formula & case & functional & remark & d_TS(C-F), breaking bond [Å] & modulus of the imaginary harmonic frequency of the transition structure on a rigid slab [cm⁻¹] & Bader charge on the adsorbate in the transition state (net) [e] & ZPE(TS) − ZPE(reactant state) [eV] \\
\hline
dissociation of adsorbed CF into C and F adatoms on Ru(0001) with 3.9 preadsorbed O atoms per nm² & 1.02 nm² of surface per periodic cell & rev-vdW-DF2 & - & 1.84 & 247 & -0.90 & -0.05 \\
cleavage of CCCC(CF₃)O* into CCCC(CF₂)O* and F* on the Al/Cu-terminated (101) surface of θ-phase CuAl₂ & - & rev-vdW-DF2 & the surface itself rearranges & 1.61 & 399 & -2.50 & -0.06 \\